{"formula": "H-occupied O vacancy in amorphous In-Ga oxide with In:Ga = 3:1", "case": "averaged across sites", "xc": "hybrid DFT (HSE06)", "remark": "a learned potential made the glass; not checked against measurements", "ΔE_fill per H from H2 gas, empty vacancy q = 0, filled vacancy q = +1, E_F at CBM (negative = energetically favourable) [eV]": -0.54, "ΔE_fill per H from H2 gas, empty vacancy q = +2, filled vacancy q = +1, E_F at CBM (negative = energetically favourable) [eV]": 0.03}
{"formula": "gas-phase reaction GaCl2(NHiPr) → GaHCl2 + HN=CMe2", "xc": "PBE0-D3(BJ)", "remark": "not checked against measurements", "298 K reaction enthalpy [kJ mol⁻¹]": 120.8, "reaction entropy change at 298 K, 1 bar [J/(mol K)]": 171}
{"formula": "Al(acac)Cl2 adspecies on the (110) surface of Al/Ni-terminated NiAl", "case": "acac: acetylacetonate", "xc": "rev-vdW-DF2", "remark": "this method missed its lab check", "surface binding energy of the adsorbate, E_b (negative if bound) [eV]": -1.05, "formation energy with Al(s), CH4(g), H2O(g), HCl(g) and H2(g) as reference species [eV]": 0.05}
{"formula": "bare GaAs(110)", "case": "band of the Hf-Cl stretch of Cl bonded to Hf (the lower in wavenumber of 2 such; 2 modes per cell) at the reacting site after the step HfCl4 → HfCl3* + Cl*, cell area 1.4 nm²", "xc": "r2SCAN+rVV10", "remark": "the product may have lower forms", "min. harmonic freq. in the band [1/cm]": 361, "highest harmonic frequency in the band [1/cm]": 369}
{"formula": "intermediate of the gas-phase reaction HfCp2Cl2 + HOSiH2OSiH2OH → Hf(OSiH2OSiH2OH)CpCl2 + CpH", "case": "singlet, whose only reacting bonds are the old H-O and the new Hf-O and the new H-C; path: direct proton transfer from the second OH; second reactant: a molecular model of a pair of neighbouring silanols; surface modeled: silica", "xc": "PW6B95-D3(BJ)//ωB97X-D3(BJ)", "remark": "not checked against measurements", "ΔH_298 with respect to the isolated reactants [kJ mol⁻¹]": -69.6}
{"formula": "gaseous Ta(SiMe3)Cl4", "case": "name: tetrachloro(trimethylsilyl)tantalum", "xc": "binary-encounter-Bethe (BEB) theory on Hartree-Fock orbitals with an ωB97M-V threshold", "remark": "not checked against measurements; Hartree-Fock's electronic state may differ from DFT's", "k_ion (Maxwellian electrons, k_BT = 2 eV) [m³/s]": 5e-16, "k_ion (Maxwellian electrons, k_BT = 3 eV) [m³/s]": 4.5e-15, "k_ion (Maxwellian electrons, k_BT = 5 eV) [m³/s]": 3.3e-14, "k_ion (Maxwellian electrons, k_BT = 10 eV) [m³/s]": 1.8e-13}
{"formula": "amorphous InGaZnO_x (In/Ga/Zn molar ratio 4/2/3)", "case": "Zn atom (bonded to 5 O at 2.00 to 2.26 Å), pristine, quenched model 5", "xc": "r2SCAN with semicore states", "remark": "such values missed their lab check; a learned potential made the glass", "⁶⁷Zn quadrupolar coupling constant C_Q [MHz]": 22.3}
{"formula": "RuCp2 adsorbed on hydroxylated α-Al2O3(0001), with 15.3 bridging OH per nm²", "case": "adsorbed as the whole molecule, 0.73 per square nanometre", "xc": "r2SCAN+rVV10", "net atoms-in-molecules (Bader) charge on the adsorbate [e]": 0.00, "vacuum level shift upon adsorption [eV]": 0.05}
{"formula": "amorphous InGaZnO_x (In/Ga/Zn molar ratio 1/3/2)", "case": "O atom (bonded to 1 In, 1 Ga and 1 Zn; 2.95 Å from the defect) at interstitial H (charge -1; as a hydroxyl; nearest metals Zn at 2.6 Å, In at 2.6 Å, In at 2.7 Å, Ga at 3.0 Å and Ga at 3.1 Å)", "xc": "HSE06 on r2SCAN geometries", "remark": "such values missed their lab check; a learned potential made the glass; metals trap two of the electrons, and in HSE06 such forms are almost never as stable as charge +1", "¹⁷O C_Q [MHz]": 4.99}
{"formula": "loss of Cl⁻ from BCl(OH) on gas-phase electron attachment to leave neutral B(OH)", "xc": "ωB97M-V//ωB97X-D3(BJ)", "remark": "not checked against measurements", "thermochemical threshold E_th(0 K) [eV]": -0.57}
{"formula": "gas-phase reaction BHCl2 → BHCl + Cl", "xc": "a collision-limit estimate on CCSD(T)//PBE0-D3(BJ) with Lindemann falloff", "remark": "not checked against measurements", "log10(k_max / s⁻¹) at 300 °C in 100 Pa N2, with k_max an upper bound on the rate constant": -32.9}
{"formula": "gas-phase dissociative electron attachment e⁻ + ScCp → Sc + Cp⁻", "xc": "CCSD(T)//ωB97X-D3(BJ)", "remark": "not checked against measurements", "thermochemical threshold E_th(0 K) [eV]": 1.79}